crystal; symmetry; case; functional; remark; result
EuLaI4; #15; tellurium substitutional on iodine (TeI) (site 2 of 2), substitution level 1/16; DFT-HSE06; doubtful; "electronic density of states near the Fermi level (within about 0.4 eV) 0.069 states/eV per atom; near-EF spin polarization 2.33 %"
Y2PtPd3In2; P3m1; Pb substituting for In (next to 6 Pd), 1 in 8; DFT-PBEsol; -; substitution energy E_sub 0.50 eV
Ta2NbIr; #131; neutral tantalum-site vacancy (VTa), 32-atom host supercell; HISS; -; electronic density of states near the Fermi level (within about 0.4 eV) 0.435 states/eV per atom
AuAg2Sn; P4/mmm; Mg substituting for Ag, 1 in 16; DFT-HSE06; doubtful: it includes the strain energy of another functional's geometry; substitution energy E_sub -0.81 eV
Sc2RuSn; #123; -; DFT-HSE06; doubtful; electronic density of states near the Fermi level (within about 0.2 eV) 0.253 states/eV per atom
Pb3SSe2; #12; -; DFT-HSE06; -; mean atomic volume 28.4 Å3/atom
Co2Pt6Ni; #69; (010)-oriented surface, 16.8 Å slab; DFT-PBEsol; -; work function Φ 5.54 eV
Al5N4As; #8; neutral aluminum-site vacancy (VAl) (next to 4 N), supercell size: 30 atoms, reference: pure elements; DFT (LDA); doubtful: it includes the strain energy of another functional's geometry; formation enthalpy 5.87 eV